Calculated properties

amorphous mixed oxide of indium, gallium and zinc in the atomic proportions 1:3:6, Zn atom (bonded to 4 O; 3.36 Å from the defect) at an O vacancy (charge +2; the missing O was bonded to 1 Ga and 3 Zn; nearest metals Zn at 2.2 Å, Ga at 2.5 Å, Zn at 2.6 Å, Zn at 2.7 Å and Zn at 3.4 Å) | r2SCAN (remark: not checked against measurements; a learned potential made the glass; without the cell's charged background, about 0.2 eV higher per unit of positive charge; with the core hole its sign may differ) | Zn 1s binding energy shift without final-state effects, relative to the Zn average in the defect-free film 0.05 eV | initial-state Zn 1s core-level binding energy shift relative to the same atom in the defect-free structure 0.14 eV
amorphous mixed oxide of indium, gallium and zinc in the atomic proportions 1:1:4, Zn atom (bonded to 4 O; 3.87 Å from the defect) at interstitial H (charge -1; as a hydroxyl; nearest metals Zn at 2.2 Å, Zn at 2.7 Å, In at 2.7 Å, Zn at 2.7 Å and Zn at 2.8 Å) | r2SCAN (remark: not checked against measurements; a learned potential made the glass; it may ionize in a larger cell; metals trap two of the electrons, and in HSE06 such forms are almost never as stable as charge +1; without the cell's charged background, about 0.2 eV higher per unit of positive charge; with the core hole its sign may differ) | Zn 1s binding energy shift without final-state effects, relative to the Zn average in the defect-free film -0.04 eV | initial-state Zn 1s core-level binding energy shift relative to the same atom in the defect-free structure 0.03 eV
amorphous mixed oxide of indium, gallium and zinc in the atomic proportions 1:1:2, Zn atom (bonded to 4 O; 3.91 Å from the defect) at interstitial H (charge -1; as H on metal; nearest metals Zn at 1.5 Å, In at 2.0 Å, In at 3.3 Å, Zn at 3.6 Å and In at 3.7 Å) | r2SCAN (remark: not checked against measurements; a learned potential made the glass; usually not the lowest form at this charge; includes a lasting rearrangement of the glass; without the cell's charged background, about 0.2 eV higher per unit of positive charge; with the core hole its sign may differ) | Zn 1s binding energy shift without final-state effects, relative to the Zn average in the defect-free film -0.53 eV | initial-state Zn 1s core-level binding energy shift relative to the same atom in the defect-free structure 0.01 eV
amorphous InGaZnO₄ quenched at 3 K/ps, Zn atom (bonded to 4 O; 2.55 Å from the defect) at an O vacancy holding one H (charge +1; as H on metal; the missing O was bonded to 3 Ga; nearest metals Ga at 1.6 Å, Ga at 2.1 Å, Ga at 2.7 Å, Ga at 2.8 Å and In at 3.3 Å) | r2SCAN (remark: not checked against measurements; a learned potential made the glass; includes a lasting rearrangement of the glass; without the cell's charged background, about 0.2 eV higher per unit of positive charge; with the core hole its sign may differ) | Zn 1s binding energy shift without final-state effects, relative to the Zn average in the defect-free film -0.45 eV | initial-state Zn 1s core-level binding energy shift relative to the same atom in the defect-free structure 0.13 eV
amorphous InZnO_x (In/Zn = 1/5), Zn atom (bonded to 4 O; 2.97 Å from the defect) at an O vacancy (charge +2; the missing O was bonded to 4 Zn; nearest metals Zn at 1.7 Å, Zn at 2.1 Å, Zn at 2.9 Å, Zn at 2.9 Å and Zn at 3.0 Å) | r2SCAN (remark: not checked against measurements; a learned potential made the glass; without the cell's charged background, about 0.2 eV higher per unit of positive charge; with the core hole its sign may differ) | Zn 1s binding energy shift without final-state effects, relative to the Zn average in the defect-free film -0.58 eV | initial-state Zn 1s core-level binding energy shift relative to the same atom in the defect-free structure -0.25 eV
amorphous GaZnO_x (Ga/Zn = 1/5), Zn atom (bonded to 4 O; 3.80 Å from the defect) at interstitial H (charge -1; as a hydroxyl; nearest metals Zn at 2.4 Å, Zn at 2.4 Å, Zn at 2.4 Å, Ga at 2.9 Å and Zn at 2.9 Å) | r2SCAN (remark: not checked against measurements; a learned potential made the glass; metals trap two of the electrons, and in HSE06 such forms are almost never as stable as charge +1; without the cell's charged background, about 0.2 eV higher per unit of positive charge; with the core hole its sign may differ) | Zn 1s binding energy shift without final-state effects, relative to the Zn average in the defect-free film 0.16 eV | initial-state Zn 1s core-level binding energy shift relative to the same atom in the defect-free structure 0.11 eV
amorphous InZnO_x (In/Zn = 5/1), Zn atom (bonded to 4 O; to 5 O without the defect; 2.44 Å from the defect) at an O vacancy (charge 0; the missing O was bonded to 3 In and 1 Zn; nearest metals In at 1.8 Å, Zn at 2.4 Å, In at 2.6 Å, In at 2.7 Å and In at 3.0 Å) | r2SCAN (remark: not checked against measurements; a learned potential made the glass; it may ionize in a larger cell; with the core hole its sign may differ) | Zn 1s binding energy shift without final-state effects, relative to the Zn average in the defect-free film 0.87 eV | initial-state Zn 1s core-level binding energy shift relative to the same atom in the defect-free structure 0.74 eV
amorphous InZnO_x (In/Zn = 1/3), Zn atom (bonded to 4 O; 3.32 Å from the defect) at an O vacancy (charge +2; the missing O was bonded to 1 In and 4 Zn; nearest metals Zn at 2.0 Å, Zn at 2.0 Å, In at 2.3 Å, Zn at 2.8 Å and Zn at 2.9 Å) | r2SCAN (remark: not checked against measurements; a learned potential made the glass; without the cell's charged background, about 0.2 eV higher per unit of positive charge; with the core hole its sign may differ) | Zn 1s binding energy shift without final-state effects, relative to the Zn average in the defect-free film -0.20 eV | initial-state Zn 1s core-level binding energy shift relative to the same atom in the defect-free structure -0.01 eV
amorphous In-Ga-Zn oxide (In:Ga:Zn = 2:1:1), Zn atom (bonded to 4 O; to 3 O without the defect; 3.13 Å from the defect) at an O vacancy holding two H (charge 0; as two H on metals; the missing O was bonded to 3 In and 1 Zn; nearest metals In at 2.0 Å, In at 2.2 Å, In at 2.3 Å, Zn at 3.1 Å and Ga at 3.6 Å) | r2SCAN (remark: not checked against measurements; a learned potential made the glass; with the core hole its sign may differ) | Zn 1s binding energy shift without final-state effects, relative to the Zn average in the defect-free film 0.44 eV | initial-state Zn 1s core-level binding energy shift relative to the same atom in the defect-free structure -0.41 eV
amorphous In-Ga-Zn oxide (In:Ga:Zn = 5:1:6), Zn atom (neighbours O at 1.87, 2.01, 2.03 and 2.12 Å; nearest metal Zn at 2.83 Å; 2.14 Å from the defect) at an O vacancy (charge +2; the missing O was bonded to 2 In and 1 Zn; nearest metals Zn at 2.1 Å, In at 2.4 Å, In at 2.4 Å, Zn at 3.0 Å and In at 3.3 Å) | r2SCAN (remark: not checked against measurements; a learned potential made the glass; includes a lasting rearrangement of the glass; without the cell's charged background, about 0.2 eV higher per unit of positive charge; with the core hole its sign may differ) | Zn 1s binding energy shift without final-state effects, relative to the Zn average in the defect-free film 0.32 eV | initial-state Zn 1s core-level binding energy shift relative to the same atom in the defect-free structure 0.41 eV
amorphous In-Ga-Zn oxide (In:Ga:Zn = 5:1:3), Zn atom (bonded to 4 O; 3.69 Å from the defect) at an O vacancy holding one H (charge +1; as H on metal; the missing O was bonded to 2 In and 2 Zn; nearest metals Zn at 1.7 Å, In at 2.5 Å, In at 2.7 Å, Zn at 2.8 Å and Ga at 3.1 Å) | r2SCAN (remark: not checked against measurements; a learned potential made the glass; includes a lasting rearrangement of the glass; without the cell's charged background, about 0.2 eV higher per unit of positive charge; with the core hole its sign may differ) | Zn 1s binding energy shift without final-state effects, relative to the Zn average in the defect-free film -0.03 eV | initial-state Zn 1s core-level binding energy shift relative to the same atom in the defect-free structure -0.02 eV
amorphous InZnO_x (In/Zn = 1/1), Zn atom (bonded to 4 O; 2.01 Å from the defect) at an O vacancy (charge +2; the missing O was bonded to 1 In and 3 Zn; nearest metals Zn at 2.0 Å, Zn at 2.2 Å, Zn at 2.5 Å, In at 2.6 Å and Zn at 3.4 Å) | r2SCAN (remark: not checked against measurements; a learned potential made the glass; without the cell's charged background, about 0.2 eV higher per unit of positive charge; with the core hole its sign may differ) | Zn 1s binding energy shift without final-state effects, relative to the Zn average in the defect-free film 0.35 eV | initial-state Zn 1s core-level binding energy shift relative to the same atom in the defect-free structure 0.09 eV
amorphous mixed oxide of indium, gallium and zinc in the atomic proportions 4:2:3, Zn atom (bonded to 4 O; 3.83 Å from the defect) at an O vacancy holding one H (charge -1; as H on metal; the missing O was bonded to 2 In and 2 Zn; nearest metals Zn at 1.8 Å, Zn at 1.9 Å, In at 2.1 Å, In at 2.5 Å and Zn at 3.6 Å) | r2SCAN (remark: not checked against measurements; a learned potential made the glass; it may ionize in a larger cell; metals trap two of the electrons, and in HSE06 such forms are almost never as stable as charge +1; without the cell's charged background, about 0.2 eV higher per unit of positive charge; with the core hole its sign may differ) | Zn 1s binding energy shift without final-state effects, relative to the Zn average in the defect-free film -0.15 eV | initial-state Zn 1s core-level binding energy shift relative to the same atom in the defect-free structure 0.24 eV
amorphous mixed oxide of indium, gallium and zinc in the atomic proportions 3:1:2, Zn atom (bonded to 4 O; 3.82 Å from the defect) at an O vacancy holding one H (charge +1; as H on metal; the missing O was bonded to 2 In and 2 Zn; nearest metals Zn at 1.8 Å, In at 2.1 Å, In at 2.5 Å, Zn at 2.6 Å and In at 3.1 Å) | r2SCAN (remark: not checked against measurements; a learned potential made the glass; without the cell's charged background, about 0.2 eV higher per unit of positive charge; with the core hole its sign may differ) | Zn 1s binding energy shift without final-state effects, relative to the Zn average in the defect-free film 0.14 eV | initial-state Zn 1s core-level binding energy shift relative to the same atom in the defect-free structure -0.06 eV
amorphous mixed oxide of indium, gallium and zinc in the atomic proportions 4:1:1, Zn atom (neighbours O at 1.96, 2.04 and 2.04 Å; H at 1.75 Å; nearest metal In at 3.01 Å; 1.75 Å from the defect) at an O vacancy holding two H (charge 0; as two H on metals; the missing O was bonded to 2 In, 1 Ga and 1 Zn; nearest metals Ga at 2.0 Å, In at 2.4 Å, Zn at 2.4 Å, In at 2.5 Å and In at 3.2 Å) | r2SCAN (remark: not checked against measurements; a learned potential made the glass; with the core hole its sign may differ) | Zn 1s binding energy shift without final-state effects, relative to the Zn average in the defect-free film 0.68 eV | initial-state Zn 1s core-level binding energy shift relative to the same atom in the defect-free structure 0.62 eV
amorphous In-Zn oxide (In:Zn = 1:2), Zn atom (bonded to 4 O; 3.84 Å from the defect) at an O vacancy (charge +2; the missing O was bonded to 3 In and 2 Zn; nearest metals Zn at 2.2 Å, In at 2.4 Å, In at 2.4 Å, Zn at 2.4 Å and In at 2.6 Å) | r2SCAN (remark: not checked against measurements; a learned potential made the glass; without the cell's charged background, about 0.2 eV higher per unit of positive charge; with the core hole its sign may differ) | Zn 1s binding energy shift without final-state effects, relative to the Zn average in the defect-free film 0.29 eV | initial-state Zn 1s core-level binding energy shift relative to the same atom in the defect-free structure 0.09 eV
amorphous mixed oxide of indium, gallium and zinc in the atomic proportions 2:1:3, Zn atom (bonded to 4 O; 3.85 Å from the defect) at an O vacancy (charge +2; the missing O was bonded to 1 In, 1 Ga and 2 Zn; nearest metals Zn at 2.1 Å, Zn at 2.1 Å, In at 2.4 Å, Ga at 2.6 Å and In at 3.0 Å) | r2SCAN (remark: not checked against measurements; a learned potential made the glass; without the cell's charged background, about 0.2 eV higher per unit of positive charge; with the core hole its sign may differ) | Zn 1s binding energy shift without final-state effects, relative to the Zn average in the defect-free film 0.26 eV | initial-state Zn 1s core-level binding energy shift relative to the same atom in the defect-free structure -0.01 eV
amorphous mixed oxide of indium, gallium and zinc in the atomic proportions 2:3:1, Zn atom (bonded to 4 O; 3.60 Å from the defect) at an O vacancy (charge 0; the missing O was bonded to 1 In and 2 Ga; nearest metals Ga at 1.4 Å, Ga at 1.7 Å, In at 2.3 Å, Ga at 3.5 Å and Zn at 3.6 Å) | r2SCAN (remark: not checked against measurements; a learned potential made the glass; with the core hole its sign may differ) | Zn 1s binding energy shift without final-state effects, relative to the Zn average in the defect-free film 0.56 eV | initial-state Zn 1s core-level binding energy shift relative to the same atom in the defect-free structure 0.07 eV
amorphous Ga-Zn oxide (Ga:Zn = 2:1), Zn atom (bonded to 4 O; 3.98 Å from the defect) at an O vacancy holding one H (charge +1; as H on metal; the missing O was bonded to 2 Ga and 2 Zn; nearest metals Ga at 1.8 Å, Zn at 2.1 Å, Ga at 2.4 Å, Zn at 2.6 Å and Ga at 3.4 Å) | r2SCAN (remark: not checked against measurements; a learned potential made the glass; without the cell's charged background, about 0.2 eV higher per unit of positive charge; with the core hole its sign may differ) | Zn 1s binding energy shift without final-state effects, relative to the Zn average in the defect-free film -0.23 eV | initial-state Zn 1s core-level binding energy shift relative to the same atom in the defect-free structure 0.01 eV
amorphous InZnO_x (In/Zn = 2/1), Zn atom (bonded to 4 O; 2.94 Å from the defect) at an O vacancy holding one H (charge -1; as H on metal; the missing O was bonded to 3 In and 1 Zn; nearest metals Zn at 1.8 Å, In at 1.8 Å, In at 2.2 Å, Zn at 2.9 Å and In at 3.2 Å) | r2SCAN (remark: not checked against measurements; a learned potential made the glass; it may ionize in a larger cell; metals trap two of the electrons, and in HSE06 such forms are almost never as stable as charge +1; without the cell's charged background, about 0.2 eV higher per unit of positive charge; with the core hole its sign may differ) | Zn 1s binding energy shift without final-state effects, relative to the Zn average in the defect-free film -0.61 eV | initial-state Zn 1s core-level binding energy shift relative to the same atom in the defect-free structure -0.47 eV
amorphous mixed oxide of indium, gallium and zinc in the atomic proportions 1:3:2, Zn atom (bonded to 5 O; to 4 O without the defect; 3.79 Å from the defect) at an O vacancy (charge +2; the missing O was bonded to 1 In, 1 Ga and 1 Zn; nearest metals Zn at 1.7 Å, Ga at 2.0 Å, In at 2.3 Å, Ga at 2.6 Å and Ga at 2.8 Å) | r2SCAN (remark: not checked against measurements; a learned potential made the glass; without the cell's charged background, about 0.2 eV higher per unit of positive charge; with the core hole its sign may differ) | Zn 1s binding energy shift without final-state effects, relative to the Zn average in the defect-free film -0.22 eV | initial-state Zn 1s core-level binding energy shift relative to the same atom in the defect-free structure 0.06 eV